First-principles data

crystal	space group	case	method	result
HgZnSnTe4	I-4, tetragonal	temperature: 600, carriers: electrons, doping: 19	AMSET, without screening, in r²SCAN with spin-orbit coupling	electron mobility at 600 K (AMSET) 35 cm² V⁻¹ s⁻¹; Seebeck coefficient calculated with AMSET at 600 K and an electron concentration of 10¹⁹ cm⁻³ -377 μV K⁻¹; maximum n-type power factor at 600 K (AMSET) 15.2 μW/(cm K²)
pyrite-type CdSe2	-	temperature: 600, bands: hse06, carriers: electrons, doping: 19	AMSET without the carriers' screening of phonons (r²SCAN's bands fitted to HSE06's, with spin-orbit coupling)	electron mobility at 600 K (AMSET) 13 cm² V⁻¹ s⁻¹; μe (AMSET, 600 K, second-best axis) 13 cm² V⁻¹ s⁻¹; ratio of POP to total scattering rate for electrons in the pristine crystal at T = 600 K 95 %; inverse electron lifetime due to polar phonons in the impurity-free crystal at 600 K 191.7 per ps; electron mobility at n = 10¹⁹ cm⁻³ and 600 K (AMSET) 12 cm² V⁻¹ s⁻¹; electron conductivity σn at 600 K (10¹⁹ electrons/cm³, AMSET) 20 S/cm